Calculated properties

Si(100)-(2×1), with one NH2 and one H on each dimer, and every NH2 on the same side of the row, etch step (*Si)2(*SiH)Si(NH2) + HCl(g) → (*Si)2(*SiH)SiCl + NH3(g) (HCl replacing NH2), 1.18 nm² cell
functional: r2SCAN+rVV10
remark: its k-points omit Γ, so the gap may be too wide
slab valence band maximum (VBM) including surface states, relative to vacuum, before reaction: -4.54 eV
LUMO level of the slab before the etch step (E_vac = 0): -3.02 eV
vacuum-referenced energy of the slab's highest occupied state after reaction and desorption of any volatile product: -4.82 eV
vacuum-aligned lowest unoccupied level of the product slab, free of gaseous products: -3.26 eV

H/Si0.5Ge0.5(100)-(2×1) (two H per dimer, one on each atom), 1.22 nm² cell
functional: HSE06-D3(BJ)//r2SCAN+rVV10
remark: one random arrangement of the alloy
energy of the highest occupied electronic state of the slab with respect to the vacuum level: -5.27 eV
E_LUMO of the slab relative to E_vac: -3.20 eV

dimerized Ge(100)-(2×1) with one terminal Ge-F bond per dimer atom, etch step (*Ge)2(*GeF)GeF + HF(g) → (*Ge)(*GeF)GeF2 + *GeH (HF breaking the Ge-Ge back bond), 1.28 nm² cell
functional: r2SCAN+rVV10
remark: its k-points omit Γ, so the gap may be too wide
slab valence band maximum (VBM) including surface states, relative to vacuum, before reaction: -7.30 eV
LUMO level of the slab before the etch step (E_vac = 0): -5.95 eV

a-Si3N4 with 4.3 NH2/nm² and 4.3 NH/nm², inhibitor layer of dichlorodimethylsilane (bound by SiMe2Cl2 + H* → SiC2H6Cl* + HCl), 1.16 nm² cell, 0.9 molecules per nm²
functional: r2SCAN+rVV10
remark: one patch of a glass that a learned potential made; the slab has a lower form
energy of the highest occupied electronic state of the slab with respect to the vacuum level: -4.74 eV
E_LUMO of the slab relative to E_vac: -0.88 eV

H-Si(110) surface, neutral In atom on Si's site, 1.25 nm² cell
functional: r2SCAN+rVV10
remark: its k-points omit Γ, so the gap may be too wide
highest occupied level of the slab (with In in the top atomic layer, relative to vacuum): -5.25 eV
lowest unoccupied level of the slab (with In in the top atomic layer, relative to vacuum): -5.12 eV
highest occupied level of the slab (with In in the second atomic layer, relative to vacuum): -5.04 eV
lowest unoccupied level of the slab (with In in the second atomic layer, relative to vacuum): -4.92 eV

amorphous SiO2 with 4.1 OH per nm², etch step (*O)SiF3 + NH3(g) → *OH + SiF3(NH2)(g) (NH3 breaking the last Si-O back bond; once the site has reacted with 2 HF), at the Si that starts bonded to F at 1.56, F at 1.57, F at 1.57 and O at 1.60 Å, whose 1.60 Å bond breaks, 1.45 nm² cell
functional: r2SCAN+rVV10
remark: one patch of a glass that a learned potential made; one site of one small amorphous model; the surface is metastable, as it has a lower form
vacuum-referenced energy of the slab's highest occupied state after reaction and desorption of any volatile product: -8.00 eV
vacuum-aligned lowest unoccupied level of the product slab, free of gaseous products: -1.54 eV
outward dipole difference per cell, μ_final − μ_initial, between the surfaces after and before the step, with any gaseous product desorbed: 0.16 e Å

amorphous HfO2 with 6.7 OH per nm², inhibitor layer of butanethiol (bound by BuSH + OH* → C4H9S* + H2O), 1.19 nm² cell, 0.8 molecules per nm²
functional: r2SCAN+rVV10
remark: one patch of a glass that a learned potential made
energy of the highest occupied electronic state of the slab with respect to the vacuum level: -5.55 eV
E_LUMO of the slab relative to E_vac: -1.68 eV

α-Al2O3(0001) (initially bare) at a coverage of 0.7 HF/nm², 1.37 nm² cell
functional: r2SCAN+rVV10
valence band edge of the slab, referenced to the vacuum level: -7.02 eV
conduction band edge position of the slab vs. vacuum: -1.82 eV

4H-SiC(0001) surface with each outermost Si atom capped by a single H, 0.98 nm² cell
functional: r2SCAN+rVV10
remark: on the hexagonally stacked one of this polytype's two terraces
energy of the highest occupied electronic state of the slab with respect to the vacuum level: -6.14 eV
E_LUMO of the slab relative to E_vac: -3.30 eV

initially clean monoclinic ZrO2(-111) with 10.5 O per nm² each replaced by 2 F, 1.33 nm² cell
functional: r2SCAN+rVV10
remark: a rebuilt layer, which a real surface needn't reach
valence band edge of the slab, referenced to the vacuum level: -8.85 eV
conduction band edge position of the slab vs. vacuum: -4.74 eV

OH-covered a-InGaZnO4 with 6.9 OH sites per nm², reaction O-H* + SiCl4 → O-SiCl3* + HCl (first ligand exchange), 1.16 nm² cell
functional: r2SCAN+rVV10
remark: one patch of a glass that a learned potential made
vacuum-referenced highest occupied level of the reacted slab once any volatile product has desorbed: -6.06 eV
vacuum-aligned lowest empty level of the slab after reaction and purge of any gaseous product: -4.24 eV
shift in the cell's dipole toward the vacuum after the step and purge of any gaseous product, referenced to the pre-step surface: -0.17 e Å

hydroxylated MgO(111), with 13.1 bridging OH per nm², reaction O-H* + InMe3 → O-InMe2* + CH4 (first ligand exchange), 0.91 nm² cell
functional: r2SCAN+rVV10
highest occupied orbital energy E_HOMO of the unreacted slab (vacuum level at zero): -3.82 eV
vacuum-aligned lowest empty level of the slab before the surface reaction: -0.60 eV
Δμ⊥ per cell (TS minus unreacted surface, positive toward vacuum): -0.78 e Å

clean AlN(10-10) surface, etch step *AlBr2 + HBr(g) → *AlBr2-Br + H (on 1 N) (HBr splitting its H-Br bond; once the site has reacted with 2 HBr), 0.93 nm² cell
functional: r2SCAN+rVV10
remark: the reference surface relaxed to a lower form; the site starts with other ligands than the equation's
slab valence band maximum (VBM) including surface states, relative to vacuum, before reaction: -6.81 eV
LUMO level of the slab before the etch step (E_vac = 0): -3.60 eV

MgF2(110), 1.58 nm² cell
functional: HSE06-D3(BJ)//r2SCAN+rVV10
valence band edge of the slab, referenced to the vacuum level: -10.33 eV
conduction band edge position of the slab vs. vacuum: -2.20 eV

H-covered AlN(0001), neutral Ga atom on Al's site, H on three top atoms in four, 1.00 nm² cell
functional: r2SCAN+rVV10
remark: its k-points omit Γ, so the gap may be too wide
highest occupied level of the slab (with Ga in the top atomic layer (a covered site), relative to vacuum): -8.06 eV
lowest unoccupied level of the slab (with Ga in the top atomic layer (a covered site), relative to vacuum): -3.99 eV
highest occupied level of the slab (with Ga in the top atomic layer (a threefold site), relative to vacuum): -8.14 eV
lowest unoccupied level of the slab (with Ga in the top atomic layer (a threefold site), relative to vacuum): -4.58 eV

clean TiO2 anatase (101), etch step PF3(g) → F (on 1 Ti) + PF2 (on 1 O and 1 Ti) (PF3 breaking its P-F bond), 1.16 nm² cell
functional: r2SCAN+rVV10
slab valence band maximum (VBM) including surface states, relative to vacuum, before reaction: -7.85 eV
LUMO level of the slab before the etch step (E_vac = 0): -4.97 eV
Δμ⊥ per cell (initial surface → TS, outward positive): -0.30 e Å

(10-10)-oriented GaN with one Ga–OH bond per surface Ga and one N–H bond per surface N, etch step *Ga + *OH + HF(g) + H2O(g) → *Ga-F + H2O(g) + H2O(g) (HF turning OH into H2O, with H2O as the proton's relay), 0.99 nm² cell
functional: r2SCAN+rVV10
vacuum-referenced energy of the slab's highest occupied state after reaction and desorption of any volatile product: -6.79 eV
vacuum-aligned lowest unoccupied level of the product slab, free of gaseous products: -3.91 eV
outward dipole difference per cell, μ_final − μ_initial, between the surfaces after and before the step, with any gaseous product desorbed: -0.14 e Å

clean InP(110) surface, reaction AsH3(g) → AsH2* + H* (dissociative adsorption; AsH2 goes to the In atom and H to the P atom) at two bonded surface atoms (bare In and bare P), 1.47 nm² cell
functional: r2SCAN+rVV10
remark: its k-points omit Γ, so the gap may be too wide
highest occupied orbital energy E_HOMO of the unreacted slab (vacuum level at zero): -5.61 eV
vacuum-aligned lowest empty level of the slab before the surface reaction: -3.66 eV

H-covered AlN(0001)-2×2 with N adatoms, neutral P atom on N's site, 1.00 nm² cell
functional: r2SCAN+rVV10
remark: its k-points omit Γ, so the gap may be too wide
highest occupied level of the slab (with P in an adatom's place, relative to vacuum): -5.93 eV
lowest unoccupied level of the slab (with P in an adatom's place, relative to vacuum): -2.22 eV
highest occupied level of the slab (with P in the second atomic layer, relative to vacuum): -6.05 eV
lowest unoccupied level of the slab (with P in the second atomic layer, relative to vacuum): -1.82 eV

clean InP(110) surface, reaction Sb (adatom) + P (top layer) → Sb (top layer) + P (adatom) (incorporation of an adatom), 1.47 nm² cell
functional: r2SCAN+rVV10
remark: includes a rearrangement of the surface; its k-points omit Γ, so the gap may be too wide
highest occupied level of the slab (with Sb in the top layer, and the P atom that it displaced as an adatom nearby, relative to vacuum): -5.39 eV
lowest unoccupied level of the slab (with Sb in the top layer, and the P atom that it displaced as an adatom nearby, relative to vacuum): -4.42 eV

initially clean diamond(100)-(2×1) with symmetric dimers after adsorption of 4.0 O atoms per nm², 1.01 nm² cell
functional: HSE06//r2SCAN+rVV10
remark: a rebuilt layer, which a real surface needn't reach; r2SCAN+rVV10 missed its lab check on level shifts; r2SCAN+rVV10's magnetism here may be an artefact
valence band edge of the slab, referenced to the vacuum level: -7.45 eV
conduction band edge position of the slab vs. vacuum: -4.75 eV

bare (110) surface of rutile SnO2, 1.29 nm² cell
functional: HSE06-D3(BJ)//r2SCAN+rVV10
remark: sensitive to the slab's thickness
valence band edge of the slab, referenced to the vacuum level: -8.65 eV
conduction band edge position of the slab vs. vacuum: -6.22 eV